Computed values

r2SCAN+U gives Li7Fe11O20 (space group C2/m, no. 12) a bulk modulus B0 of 138 GPa.
DFT (r2SCAN) predicts that RhB (space group P63/mmc) has a volume of 10.1 Å³/atom.
DFT (PBEsol) gives Tc3C (space group P-6m2, no. 187) a volume of 11.9 Å³/atom.
derived from HSE06, and from the study of doping limits (r2SCAN+rVV10, against HSE06's band edges) gives Li4MgSiTe4I2 (space group C222, no. 21) a doping-limit window width of 0.86 eV.
r2SCAN+rVV10 gives KSi3P3 (space group Pbam, no. 55) a magnetic moment per atom of 0.00 μB/atom.
DFT (r2SCAN) predicts that the ordered Ga0.75Al1.25O3(10-11) surface (space group R3c, no. 161) has a surface energy per unit area of 1.78 J m⁻².
DFT (r2SCAN) gives the hydrogen interstitial (H_{i}) in strontium tetraborate (SrB4O7) (space group P21212, no. 18) a H–host binding energy for a single guest atom of -3.67 eV, a relaxation volume Ω_rel of an interstitial hydrogen atom of 6.7 Å³ and a net spin moment change of the simulation cell after inserting one hydrogen atom of 1 Bohr magnetons.
r2SCANh gives PbMg15Sb8N24 (space group P1, no. 1) a volume of 13.7 Å³/atom.
r2SCAN+rVV10 predicts that Rb6C32Te9 (space group Pmm2, no. 25) has a Wulff-averaged surface energy of 0.32 J m⁻², an area fraction of the dominant facet family in the Wulff shape of 82 %, a flatness of the minimum-surface-energy crystal shape of 10.55, an elongation of the equilibrium crystal habit of 1.02 and a Wulff shape sphericity Ψ of 0.43.
r2SCAN+rVV10 gives the LiAsTeO6(0001) surface (space group P-31c, no. 163) an electron affinity Eea calculated with a semilocal XC functional of 4.36 eV and an ionisation potential from a semi-local functional of 7.83 eV.
hybrid DFT (HSE06) predicts that SrRuO3(O2) (space group P-1, no. 2) has a theoretical minimum direct band gap of 2.07 eV.
DFT (PBEsol) gives the W3NiGa2C(100) surface (space group Fd-3m, no. 227) (no spin) a surface energy per unit area of 2.59 J m⁻².
hybrid DFT (HSE06) gives celestite (strontium sulfate) a magnetic moment per atom of 0.00 μB/atom.
PBE0 gives Sr2Si3O8 (space group P21/c) a ΔEf of -3.06 eV atom⁻¹.
r2SCAN+rVV10 gives BaY2ZnO5 (space group Pnma) a ΔEf of -3.23 eV atom⁻¹.
r2SCAN+rVV10 gives In3TiSe3S2 (space group P-3, no. 147) a mass per unit volume of 4.80 g/cc, an E_hull (compound itself excluded from the hull) of 20 meV atom⁻¹ and a cohesive energy of 3.94 eV atom⁻¹.
r2SCAN+U+rVV10 predicts that MoB2O6 (space group Pmn21, no. 31) has a volume of 11.4 Å³/atom.
DFT (r2SCAN) predicts that Sc3ThHfCN4 (space group C2/m) has a mass per unit volume of 7.82 g/cc, an E_hull (compound itself excluded from the hull) of 102 meV atom⁻¹, a cohesive energy of 6.88 eV atom⁻¹ and a total density of states (TDOS) at EF of 0.14 per eV per atom.
DFT (r2SCAN) predicts that Hf2CuB3 (space group P-3m1, no. 164) has a bulk modulus B0 of 195 GPa.
DFT (r2SCAN) predicts that CuGa3P2Se2 (space group P-4m2) has a magnetic moment per atom of 0.00 μB/atom.
DFT (r2SCAN) gives the (111) surface of Ba4Sr4Ca4H5F19 (space group P-42m) a surface energy per unit area of 0.45 J m⁻².
DFT (r2SCAN) gives BaGeN2 (space group C2/c) a mass per unit volume of 5.31 g/cc, an E_hull (compound itself excluded from the hull) of 178 meV atom⁻¹ and a cohesive energy of 4.38 eV atom⁻¹.
r2SCAN+rVV10 gives Y4CuTe4 (space group P-43m) a volume of 26.8 Å³/atom.
hybrid DFT (HSE06) predicts that Zr(BH4)2F2 (space group Fmm2, no. 42) has a theoretical minimum direct band gap of 6.19 eV and a theoretical band gap with SOC of 5.93 eV.
DFT (r2SCAN) predicts that Tl8Mo3O20(SeO4) (space group P1, no. 1) has a volume of 13.2 Å³/atom.
DFT (r2SCAN) gives BaTa10C9 (space group P4/mmm, no. 123) a magnetic moment per atom of 0.00 μB/atom.
HSE06+D3 predicts that LuAlTeS2 (space group R-3m, no. 166) has a volume of 25.5 Å³/atom.
hybrid DFT (HSE06) gives Bi3GaMo2O12 (space group P-4) a theoretical minimum direct band gap of 3.64 eV.
DFT (r2SCAN) gives Bi16NiPtTi14O56 (space group C2, no. 5) a ΔEf of -2.23 eV atom⁻¹.
r2SCAN+rVV10 predicts that the (001) face of tin diselenide (SnSe2) (space group C2/m, no. 12) has a surface energy per unit area of 0.17 J m⁻².
DFT (r2SCAN) predicts that GaP2O2N3 (space group Pbam, no. 55) has a mass per unit volume of 4.23 g/cc, an E_hull (compound itself excluded from the hull) of 75 meV atom⁻¹ and a cohesive energy of 4.82 eV atom⁻¹.
DFT (r2SCAN) predicts that Li2Mo3Se4 (space group R-3, no. 148) has a bulk modulus B0 of 60 GPa.